First-principles data

Task: estimate the r²SCAN+rVV10+SOC result for a neutral titanium-on-molybdenum antisite defect (Ti(Mo)) (site 2 of 3) in TiMo3Te8 in Pmm2, orthorhombic (24-atom cell, from the pure elements) (remark: doubtful: it includes the strain energy of another functional's geometry).
Answer: energy of formation -0.68 eV